First-principles data

| Formula | Symmetry | Functional | Remark | Highest Γ-point phonon frequency [cm-1] |
|---|---|---|---|---|
| MgY2SiO6 | I4/m, No. 87 | MACE-MPA-0 (machine-learned potential) | without LO-TO splitting | 756 |
| LuFe2Si2 | I4/mmm, No. 139 | PBEsol | without LO-TO splitting | 437 |
| TaIrGe | F-43m, No. 216 | PET-OMat-S (machine-learned potential) | without LO-TO splitting | 192 |
| Cu2ZnHfS4 | I-42m, No. 121 | r2SCAN | without LO-TO splitting | 373 |